formula & symmetry & system & method & result \\
\hline
ErCuS$_{2}$ & Pnma, no. 62 & - & r²SCAN & m$_{e}$* along b 0.32 m_e; m$_{e}$* along c 2.6 m_e; effective electron mass in the a direction 3.1 m_e \\
SnSiTe3 & C2/m & - & r2SCAN with spin–orbit coupling & spin splitting of the valence band 0.00 meV; valence-band spin-splitting strength α$_{v}$ 0.00 eV Å; conduction-band spin splitting Δ$_{c}$ 0.00 meV; spin-splitting coefficient α for conduction electrons 0.00 eV Å \\
Rb$_{2}$InP & Amm2, no. 38 & - & r2SCAN+rVV10 shifted to the HSE06 gap & refractive index n$_{a}$ at 589 nm 3.06; b-axis refractive index at 589 nm 2.21; real part of the refractive index for E ∥ c at 589 nm 2.59 \\
Sr3Ca & Pm-3m & - & r²SCAN & average Bader charge of Sr 0.44 e; average Bader charge of Ca -1.32 e \\
nevskite (BiSe) & P-3m1 & - & HSE06 & computed band gap including spin-orbit coupling 0.00 eV \\
VSb(PO$_{4}$)$_{2}$ & P2$_{1}$/m, no. 11 & - & r2SCAN+U & shortest P–O bond length 1.49 Å; shortest V–O bond length 1.95 Å; shortest Sb–O bond length 2.01 Å \\
BaAuSb & P6$_{3}$/mmc, no. 194 & 121Sb Mössbauer spectroscopy & r2SCAN+rVV10 & chemical isomer shift of antimony with respect to InSb 1.03 mm/s; eQV_zz(Sb) 10.99 mm/s; V$_{zz}$ at the Sb nucleus -25.1 ×10²¹ V/m²; EFG asymmetry parameter η at the Sb site 0.00 \\
Rb$_{4}$OBrCl & Cmcm, no. 63 & - & r2SCAN+rVV10 & shortest Rb–O bond length 2.65 Å; shortest Rb–Cl bond length 3.38 Å; shortest Rb–Br bond length 3.41 Å \\